Computed values

Calculations on a substitutional P impurity at the S site ($\mathrm{P_{S}}$) in orthorhombic MgCdSSe (space group Pmc2$_{1}$) (1 in 8) with r²SCANh yield a computed widest gap near the Fermi level of 1.398 eV, a computed gap between filled and empty levels of 1.186 eV, a net spin moment of the cell of 1 μB and a largest spin moment on one atom of 0.471 μB.
With HSE06, we obtain for a neutral Ni vacancy (site 1 of 2) in PtNi6Sn (space group P-6m2) (24-atom cell, from the pure elements) (remark: doubtful: it includes the strain energy of another functional's geometry) a defect formation energy of 0.60 eV.